DFT results

Crystal & Space group & Case & Theory & Remark & Result \\
\hline
tetragonal Cd$_3$SiO$_5$ & P4/nmm, #129 & oxygen-site nitrogen (N$_{O}$), site 8i at 0.25 0.56 0.3 & r2SCAN with HSE06 band edges & - & unpaired electrons (charge +1) 2; unpaired electrons (charge 0) 1; unpaired electrons (charge -1) 0.00 \\
trigonal ordered Ge$_{0.75}$Si$_{0.25}$O$_2$ & P3$_2$21, #154 & germanium-site antimony (Sb$_{Ge}$), site 3a at 0.27 0 2/3 & r2SCAN with HSE06 band edges & - & unpaired electrons (charge +1) 0.00; unpaired electrons (charge 0) 1; unpaired electrons (charge -1) 0.00 \\
cubic ordered InAs$_{0.75}$P$_{0.25}$ & P$\bar{4}$3m, #215 & indium-site nickel (Ni$_{In}$) & r2SCAN+rVV10 with HSE06 band edges & - & unpaired electrons (charge 0) 3; unpaired electrons (charge -1) 2 \\
tetragonal rutile SnO$_2$ & - & tin-site barium (Ba$_{Sn}$) & r2SCAN with HSE06 band edges & further charges may be stable & unpaired electrons (charge +2) 2; unpaired electrons (charge -1) 1; unpaired electrons (charge -2) 0.00 \\
anorpiment (As$_2$S$_3$) & P$\bar{1}$, #2 & sulfur-site chlorine (Cl$_{S}$), site 2i at 0.31 0.78 0.62 & r2SCAN+rVV10 with HSE06 band edges & - & unpaired electrons (charge +1) 0.00; unpaired electrons (charge 0) 1; unpaired electrons (charge -1) 0.00 \\
triclinic Mg$_2$B$_2$O$_5$ & - & oxygen self-interstitial (O$_{i}$) & r2SCAN with HSE06 band edges & - & unpaired electrons (charge +1) 1; unpaired electrons (charge 0) 0.00; unpaired electrons (charge -1) 1; unpaired electrons (charge -2) 0.00 \\
tetragonal ordered Mg$_{0.4}$Cd$_{0.6}$Se & I$\bar{4}$m2, #119 & antisite cadmium on the selenium sublattice (Cd$_{Se}$), site 2c at 0 0.5 0.25 & r2SCAN+rVV10 with HSE06 band edges & - & unpaired electrons (charge +2) 0.00; unpaired electrons (charge +1) 1; unpaired electrons (charge 0) 0.00 \\
monoclinic AgZnInTe$_3$ & Cm, #8 & indium-site tin (Sn$_{In}$) & r2SCAN+rVV10 with HSE06 band edges & - & unpaired electrons (charge +1) 0.00; unpaired electrons (charge 0) 1; unpaired electrons (charge -1) 0.00 \\